crystal	space group	case	method	remark	result
MgSeSrTe	No. 160	-	LDA (VWN)	-	hole mass (harmonic mean over directions) 0.387 m_e
Cl3I3Na2Pb2	No. 115	under 1 GPa pressure	LDA	-	volume 37 Å³ per atom
Ga3PSb2	Imm2	on the lattice of Ga3AsSb2	PBE	without LO-TO splitting	highest zone-center phonon 312 cm⁻¹
PdPtNi6	P4/mmm	-	r2SCAN	-	density of states within about 0.2 eV of the Fermi level 1.236 states/eV per atom; spin polarisation near the Fermi level -76.40 %; largest spin moment on one atom 0.855 μB
S2Se3TeZn6	No. 156	-	LDA	-	electron effective mass 0.11 electron masses
CoNiSi4	No. 123	-	GFN1-xTB (tight binding)	-	volume 14 Å³ per atom
CdS2Se2Zn3	No. 156	-	PBE	without LO-TO splitting	highest zone-center phonon 304 cm⁻¹
GaMn3N	No. 221	biaxially strained by +1.6% in the (001) plane	PBE	-	magnetic moment 0.6 μB per atom